r²SCAN predicts that As1 Ba2 Bi1 Cd1 in #36 has a mass per unit volume of 6.121 g/cm^3, a mean nearest-neighbor separation of 3.041 Å, a lattice parameter a of 4.799 Å, a b-axis lattice constant of 17.75 Å, a c-axis lattice parameter of 8.546 Å and an average bond length from Bi to its 2 closest atoms of 3.148 Å.
GGA-PBEsol predicts that Ga2 Sn1 Te4 in #12 has a mass per unit volume of 6.314 g/cm^3, a mean nearest-neighbor separation of 2.785 Å, a lattice parameter a of 14.69 Å, a b-axis lattice constant of 4.227 Å, a c-axis lattice parameter of 6.957 Å and an angle β between the conventional lattice vectors a and c of 110.6 deg.
r²SCAN gives Al3BAs4 in Amm2 a mass per unit volume of 3.951 g/cm^3, a mean nearest-neighbor separation of 2.281 Å, a lattice parameter a of 3.854 Å, a b-axis lattice constant of 7.747 Å, a c-axis lattice parameter of 11.02 Å and a mean first-shell distance ⟨R⟩ for the As site of 2.337 Å.
r²SCAN predicts that Bi2 Ca2 O7 in #12 has a mass per unit volume of 5.282 g/cm^3, a mean nearest-neighbor separation of 2.050 Å, a b-axis lattice constant of 9.968 Å, a c-axis lattice parameter of 5.525 Å, an angle β between the conventional lattice vectors a and c of 100.8 deg and a Bi-site bond length averaged over the 4 nearest neighbours of 2.010 Å.
r²SCAN predicts that Ge1 Hf1 O4 in #119 has a mass per unit volume of 7.159 g/cm^3, a mean nearest-neighbor separation of 1.923 Å, a lattice parameter a of 3.813 Å, a c-axis lattice parameter of 10.05 Å and a Ge-site bond length averaged over the 6 nearest neighbours of 1.922 Å.
r²SCAN predicts that In3 N2 P1 Y6 in #12 has a mass per unit volume of 5.691 g/cm^3, a mean nearest-neighbor separation of 2.672 Å, a lattice parameter a of 6.328 Å, a b-axis lattice constant of 10.97 Å, a c-axis lattice parameter of 8.159 Å and an angle β between the conventional lattice vectors a and c of 105.1 deg.
HSE06 predicts that As1 Bi1 Mg2 P2 in #1 has a mass per unit volume of 4.458 g/cm^3, a mean nearest-neighbor separation of 2.429 Å, a lattice parameter a of 4.598 Å, a b-axis lattice constant of 6.093 Å, a c-axis lattice parameter of 6.107 Å and an average bond length from P to its 2 closest atoms of 2.334 Å.
r²SCAN predicts that Al1 Bi2 O6 Sc1 in #148 has a mass per unit volume of 7.969 g/cm^3, a mean nearest-neighbor separation of 2.030 Å, a lattice parameter a of 5.645 Å, a c-axis lattice parameter of 13.27 Å and a Bi-site bond length averaged over the 3 nearest neighbours of 2.367 Å.
In experiments on ScPO4 (pretulite, I41/amd), the density is 3.71 g/cm³ (calculated from X-ray cell). r²SCAN predicts that ScPO4 in Cmmm has a mass per unit volume of 4.048 g/cm^3, a mean nearest-neighbor separation of 1.760 Å, a lattice parameter a of 6.209 Å, a b-axis lattice constant of 6.590 Å, a c-axis lattice parameter of 2.805 Å and a P-site bond length averaged over the 6 nearest neighbours of 1.751 Å.
r²SCAN gives Hg2 Mg1 Se2 Te1 in #71 a mass per unit volume of 8.029 g/cm^3, a mean nearest-neighbor separation of 2.833 Å, a lattice parameter a of 4.019 Å, a b-axis lattice constant of 5.981 Å, a c-axis lattice parameter of 12.23 Å and a Hg-site bond length averaged over the 6 nearest neighbours of 2.938 Å.
r²SCAN gives Au2 Pd2 Zn1 in #139 a mass per unit volume of 14.36 g/cm^3, a mean nearest-neighbor separation of 2.692 Å, a lattice parameter a of 2.943 Å, a c-axis lattice parameter of 17.95 Å and a Zn-site bond length averaged over the 8 nearest neighbours of 2.590 Å.
r²SCAN predicts that CaZn3O4 in P-4m2 has a mass per unit volume of 4.753 g/cm^3, a mean nearest-neighbor separation of 2.020 Å, a lattice parameter a of 3.384 Å, a c-axis lattice parameter of 9.159 Å and a Ca-site bond length averaged over the 4 nearest neighbours of 2.208 Å.
r²SCAN predicts that VNb3 in P4/mmm has a mass per unit volume of 8.091 g/cm^3, a mean nearest-neighbor separation of 2.801 Å, a lattice parameter a of 4.564 Å, a c-axis lattice parameter of 3.247 Å and a Nb-site bond length averaged over the 8 nearest neighbours of 2.801 Å.
r²SCAN predicts that Au1 Zn2 Zr3 in #99 has a mass per unit volume of 8.725 g/cm^3, a mean nearest-neighbor separation of 2.853 Å, a lattice parameter a of 3.377 Å, a c-axis lattice parameter of 10.04 Å and an Au-site bond length averaged over the 14 nearest neighbours of 3.042 Å.
GGA-PBEsol gives Cu3 O4 U1 in #139 a mass per unit volume of 9.366 g/cm^3, a mean nearest-neighbor separation of 2.076 Å, a lattice parameter a of 4.581 Å, a c-axis lattice parameter of 8.323 Å and a Cu-site bond length averaged over the 6 nearest neighbours of 2.219 Å.
r²SCAN gives NaLi2SbBr6 in R-3 a mass per unit volume of 3.691 g/cm^3, a mean nearest-neighbor separation of 2.734 Å, a lattice parameter a of 6.916 Å, a c-axis lattice parameter of 20.79 Å and a Sb-site bond length averaged over the 6 nearest neighbours of 2.817 Å.
r²SCAN predicts that Hg3 Mg2 O1 Te4 in #160 has a mass per unit volume of 6.308 g/cm^3, a mean nearest-neighbor separation of 2.640 Å, a lattice parameter a of 4.466 Å, a c-axis lattice parameter of 53.80 Å and an O-site bond length averaged over the 4 nearest neighbours of 2.503 Å.
r²SCAN gives B5NAs4 in Imm2 a mass per unit volume of 5.088 g/cm^3, a mean nearest-neighbor separation of 1.879 Å, a lattice parameter a of 3.258 Å, a b-axis lattice constant of 16.20 Å, a c-axis lattice parameter of 4.547 Å and a mean first-shell distance ⟨R⟩ for the B site of 1.931 Å.
r²SCAN gives Sc3SeTe2 in Immm a mass per unit volume of 5.435 g/cm^3, a mean nearest-neighbor separation of 2.761 Å, a lattice parameter a of 4.066 Å, a b-axis lattice constant of 5.695 Å, a c-axis lattice parameter of 12.38 Å and a Te-site bond length averaged over the 6 nearest neighbours of 2.980 Å.
r²SCAN gives TaW2ReP4 in P-6m2 a mass per unit volume of 12.16 g/cm^3, a mean nearest-neighbor separation of 2.455 Å, a lattice parameter a of 3.260 Å, a c-axis lattice parameter of 12.74 Å and a Re-site bond length averaged over the 6 nearest neighbours of 2.431 Å.
r²SCAN predicts that Sr2ScNbO6 in R-3 has a mass per unit volume of 5.180 g/cm^3, a mean nearest-neighbor separation of 2.111 Å, a lattice parameter a of 5.719 Å, a c-axis lattice parameter of 13.89 Å and a Nb-site bond length averaged over the 6 nearest neighbours of 1.988 Å.
r²SCAN gives ordered Ga0.2Al0.8N in #82 a mass per unit volume of 3.876 g/cm^3, a mean nearest-neighbor separation of 1.896 Å, a lattice parameter a of 6.948 Å, a c-axis lattice parameter of 4.396 Å and an average bond length from N to its 4 closest atoms of 1.903 Å.
Measurements on I1 O3 Tl1 (R3m) find a density of 6.8 g/cm³ (trigonal) and a = 6.346, c = 7.923 Å (trigonal). HSE06 gives I1 O3 Tl1 in #160 a mass per unit volume of 6.474 g/cm^3, a mean nearest-neighbor separation of 2.026 Å, a lattice parameter a of 6.379 Å, a c-axis lattice parameter of 8.283 Å and a Tl-site bond length averaged over the 12 nearest neighbours of 3.326 Å.
HSE06 gives Rb2LiYF6 in Fm-3m a mass per unit volume of 3.978 g/cm^3, a mean nearest-neighbor separation of 2.318 Å, a lattice parameter a of 8.599 Å and a F-site bond length averaged over the 2 nearest neighbours of 2.150 Å.
GGA-PBEsol gives Cu2 Ta1 Ti1 in #10 a mass per unit volume of 10.25 g/cm^3, a mean nearest-neighbor separation of 2.695 Å, a lattice parameter a of 4.660 Å, a b-axis lattice constant of 2.707 Å, a c-axis lattice parameter of 4.822 Å and an angle β between the conventional lattice vectors a and c of 108.6 deg.
r²SCAN gives Cd2Mg3ZnTe6 in P1 a mass per unit volume of 4.686 g/cm^3, a mean nearest-neighbor separation of 2.741 Å, a lattice parameter a of 7.877 Å, a b-axis lattice constant of 7.883 Å, a c-axis lattice parameter of 7.884 Å and an average bond length from Zn to its 4 closest atoms of 2.671 Å.
r²SCAN predicts that Au3 In2 Mg1 in #164 has a mass per unit volume of 11.83 g/cm^3, a mean nearest-neighbor separation of 2.830 Å, a lattice parameter a of 4.614 Å, a c-axis lattice parameter of 6.430 Å and an Au-site bond length averaged over the 8 nearest neighbours of 2.929 Å.
r²SCAN predicts that Au1 Ge1 Pd1 Si1 Sr1 in #5 has a mass per unit volume of 8.243 g/cm^3, a mean nearest-neighbor separation of 2.662 Å, an average bond length from Si to its 5 closest atoms of 2.502 Å and an average bond length from Ge to its 5 closest atoms of 2.590 Å.
r²SCAN predicts that Ba2Sr2ZnCd in Amm2 has a mass per unit volume of 4.114 g/cm^3, a mean nearest-neighbor separation of 3.471 Å, a lattice parameter a of 5.835 Å, a b-axis lattice constant of 5.824 Å, a c-axis lattice parameter of 14.91 Å and an average bond length from Ba to its 9 closest atoms of 3.833 Å.
r²SCAN gives Al3 As1 P2 in #31 a mass per unit volume of 2.830 g/cm^3, a mean nearest-neighbor separation of 2.384 Å, a lattice parameter a of 3.921 Å, a b-axis lattice constant of 11.77 Å, a c-axis lattice parameter of 5.538 Å and an Al-site bond length averaged over the 4 nearest neighbours of 2.401 Å.
HSE06 gives Li1 Te2 V1 in #194 a mass per unit volume of 6.172 g/cm^3, a mean nearest-neighbor separation of 2.737 Å, a lattice parameter a of 3.650 Å, a c-axis lattice parameter of 14.60 Å and a V-site bond length averaged over the 6 nearest neighbours of 2.684 Å.
r2SCAN+D3(BJ) gives As4Se4Br3Cl in Cm a mass per unit volume of 4.862 g/cm^3, a mean nearest-neighbor separation of 2.660 Å, a lattice parameter a of 25.88 Å, a b-axis lattice constant of 3.747 Å, a c-axis lattice parameter of 6.483 Å and an angle β between the conventional lattice vectors a and c of 104.5 deg.